Calculated properties

Zn7FeScO10 (R3m)
functional: r2SCAN+U
mass per unit volume: 5.37 g/cm³
formation energy with respect to competing phases: 12 meV/atom